First-principles data

Within ωB97X-D3(BJ), the complex of NbH2Cl3 with AlH2Cl formed when NbHCl4 and AlH3 exchange ligands in the gas phase (calculated as a singlet) is found to have an Al-Cl internuclear distance for the bond formed in going from reactants to products of 2.10 Å and a Mayer bond order for the aluminum–chlorine bond established in the course of the reaction of 1.18.
Within binary-encounter-Bethe (BEB) theory on G0W0 levels//ωB97X-D3(BJ), gaseous WCl3(NH2) (name: amidotrichlorotungsten) (remark: not checked against measurements) is found to have a total electron impact ionisation cross-section at 50 eV of 18.0 Å², a total electron impact ionisation cross-section at 70 eV of 18.7 Å², a total electron impact ionisation cross-section at 100 eV of 17.9 Å², a total electron impact ionisation cross-section at 200 eV of 13.9 Å², a total electron impact ionisation cross-section at 500 eV of 8.03 Å² and a total electron impact ionisation cross-section at 1000 eV of 4.83 Å².
polar orthorhombic (Pca21) Hf0.5Zr0.5O2 with S on 6.25% of the anion sites (stress-free cell, one SQS of composition Hf16Zr16O60S4, uniform +P to -P reversal, polar ↔ spacer layers) was studied in r²SCAN (remark: not checked against measurements), where its switching barrier Eb equals 101.1 meV per formula unit, its energy of the switched state referenced to the as-built state, dopants staying on the same sites equals 76.7 meV per formula unit and its Psp (half the switching charge along c) equals 57.6 μC/cm2.
The N–Sn complex (NSi–SnSi) in Si-I (net magnetization 1 μB (q = 0), 0 μB (q = -1)) was studied in HSE06 + one-dimensional multiphonon theory (remark: from an extrapolated curve; other routes probably dominate; such values missed their lab check badly, and real capture can be far faster), where its direct multiphonon-emission cross section for valence-band hole capture at room temperature, q = -1 equals 3.8e-19 cm², its direct multiphonon-emission cross section for valence-band hole capture at 150 K, q = -1 equals 1.6e-21 cm², its direct multiphonon-emission cross section for valence-band hole capture at 450 K, q = -1 equals 7e-18 cm², its direct multiphonon hole capture coefficient at room temperature for the defect in charge state -1 equals 5.9e-12 cm³/s and its activation energy of the hole capture cross section near 300 K for charge state -1 equals 0.20 eV.